Formula; System; Theory; Remark; Result
W(110) (clean surface); "reaction Hf(MeCp)2Me(OMe) → C14H19HfO* + H* (by C-H scission; Hf(MeCp)2Me(OMe) = methoxo(methyl)bis(methylcyclopentadienyl)hafnium) at a full inhibitor layer of aniline (bound by aniline → C6H6N* + ½ H2; 2.0 per nm²), 1.48 nm² surface unit cell"; r²SCAN+rVV10; not checked against measurements; "apparent activation energy relative to the separated reactants -0.31 eV; activation energy E_a referenced to the adsorbed state 0.82 eV; change in transition-state energy due to the inhibitor (inhibited − uninhibited, most favorable site on each) 2.63 eV; energy change of reaction from isolated reactants to adsorbed products -1.18 eV"
gas-phase ion-pair formation e⁻ + AlMe(NCO) → AlMe⁺ + NCO⁻ + e⁻; -; CCSD(T)//ωB97X-D3(BJ); not checked against measurements; 0 K thermochemical limit for the reaction 8.00 eV